First-principles data

At the B3LYP-D4/C-PCM level, the third transition state in the aqueous cleavage of the Ge-O bond of Ge(OH)3-OH by water (3 further explicit waters, in pure water, associative path; at this point: 2 H transfers) shows a length of the Ge–O bond to the leaving group of 1.918 Å and an imaginary frequency magnitude of 624 cm-1. At the ωB97X-D3(BJ) level, an intermediate of the gas-phase reaction WF6 + Si(NH2)(OSiH3)3 → W(NH2)F5 + SiF(OSiH3)3 (singlet, with both the old and the new bonds; second reactant: a molecular model of an amino group on oxide; surface modeled: silicon oxynitride) shows a silicon–fluorine distance for the bond that the reaction forms of 1.76 Å and a Mayer bond order of the Si–F bond formed in the reaction of 0.65. At the RPBE on r²SCAN geometries level, Fe in an interstitial position in Ti2AlC in P6_3/mmc (remark: not checked against measurements) shows a dissolution energy of Fe, referenced to bulk Fe of 1.26 eV. According to r²SCAN+rVV10, the etch step (*N)2SiF2 + H2O(g) → (*N)SiF2(OH) + *NH (H2O breaking the Si-N back bond; once the site has reacted with 1 HF) on β-phase Si3N4 (10-10) surface functionalized with NH2 at 4.5 groups/nm² and NH at 4.5 groups/nm² (1.32 nm² cell) has a position of the slab's highest filled level prior to reaction, with the vacuum level set to zero of -4.94 eV, a slab LUMO energy vs. vacuum before the reaction step of -0.81 eV and a μ_⊥(TS) − μ_⊥(initial surface) per cell, positive toward the vacuum of -0.01 e Å. According to rev-vdW-DF2, Ni(CH2CHCH2)2_ad → Ni(CH2CHCH2)_ad + CH2CHCH2_ad on I-precovered NiSi2(111) (Si-term., 5.2 I_ad/nm²) (1.15 nm² cell) (remark: this method missed its lab check on clean surfaces' barriers) has an activation barrier relative to the adsorbed reactant of 0.22 eV, a transition-state energy referenced to the vapor-phase reactant of -1.58 eV and a transition-state destabilisation relative to the clean surface, both energies referenced to the gas (positive = less stable) of 1.15 eV. At the r²SCAN with a full core hole level, an O atom (neighbours Ga at 1.86 Å (which has 4 O), Ga at 1.95 Å (5 O), In at 2.13 Å (6 O)) in amorphous In-Ga oxide (In:Ga = 1:2) (defect-free, quenched sample 3, 1 eV broadening, energy scale calibrated to ZnO's measured peak) (remark: such values missed their lab check; a learned potential made the glass) shows a X-ray absorption peak energy E_p (O K edge, 5th of 5 peaks) of 546.5 eV. According to ωB97X-D3(BJ), a gas-phase oxidative-addition intermediate (reactants RhCl(CO)2 + GeH4, product RhH(GeH3)Cl(CO)2) (singlet, with both the old and the new bonds) has a Ge-H bond length (bond that breaks during the reaction) of 1.67 Å, a Mayer bond index of the Ge-H bond that the reaction cleaves of 0.52, a rhodium–germanium distance for the bond that the reaction forms of 2.61 Å, a Mayer bond order of the Rh–Ge bond formed in the reaction of 0.43, a rhodium–hydrogen distance for the bond that the reaction forms of 1.70 Å and a Mayer bond order of the Rh–H bond formed in the reaction of 0.43. At the optB86b-vdW on r²SCAN geometries level, a substitutional Rh impurity at the Si site in NiSi in Pnma (remark: not checked against measurements; may not be converged with the cell's size) shows a heat of solution of rhodium (references: bulk Rh and bulk Si) of 1.61 eV. At the LAK on r²SCAN geometries level, an O atom (bonded to 3 In and 1 Ga; 3.88 Å from the defect) at an O vacancy (charge +2; the missing O was bonded to 3 In and 1 Ga; nearest metals In at 2.0 Å, In at 2.0 Å, Ga at 2.2 Å, In at 2.6 Å and Ga at 3.7 Å) in a-In-Ga-O (cation ratio In:Ga = 3:1) (remark: such values missed their lab check; a learned potential made the glass) shows an electric quadrupole coupling constant C_Q of the O-17 nucleus of -1.54 MHz. According to G0W0@ωB97X-D3(BJ)//ωB97X-D3(BJ), gaseous GaMe(iBu) (name: isobutyl(methyl)gallium) (remark: not checked against measurements) has an ionization energy of occupied level 13, counted from the highest, degenerate levels grouped of 21.8 eV, an ionization energy of occupied level 14, counted from the highest, degenerate levels grouped of 22.2 eV, an ionization energy of occupied level 15, counted from the highest, degenerate levels grouped of 25.3 eV and an ionization energy of occupied level 16, counted from the highest, degenerate levels grouped of 25.5 eV. At the HSE06 on r²SCAN geometries level, Mn on Si's site at the perfect 60° dislocation in Si in Fd-3m (Burgers vector 1/2⟨110⟩, line along ⟨110⟩, glide plane (111), core structure: glide set, with a 5/7 ring and its core atoms paired along the line, one defect per 15.4 Å of line) (remark: the same calculation in r2SCAN missed its lab check) shows a dislocation binding energy of the defect with charge 0, positive if attractive of 1.49 eV, a dislocation binding energy of the defect with charge +1, positive if attractive of 1.62 eV and a dislocation binding energy of the defect with charge -1, positive if attractive of 1.42 eV. At the r²SCAN level, a substitutional Mo impurity at the Ti site in antiferrodistortive SrTiO3 (charge +2, atom: Ti with 6 O at 1.93 to 1.98 Å, 5.5 Å from the defect) shows a net Bader charge on Ti in the ground state of 2.30 e and a change in Ti Bader charge relative to the perfect crystal of 0.01 e.